Simulation summary

According to PBE, SrAg2 (space group Imma) (+2% biaxial strain in the (001) plane) has a DOS within ~0.2 eV of E_F of 0.386 states/eV per atom and a mean in-plane normal stress in the tension-positive convention of 1.028 GPa.

According to PBE, rutile NbO2 (space group P42/mnm) has a lattice parameter along the a axis of 4.949 Å, a lattice constant c of 2.915 Å, a mass per unit volume of 5.810 g cm⁻³ and a mean nearest-neighbour distance of 2.027 Å. As measured, NbO2 (P42/mnm) has a = 4.82, c = 2.98 Å (C4 (rutile type)) and a density of 5.9 g/cm³ (rutile type).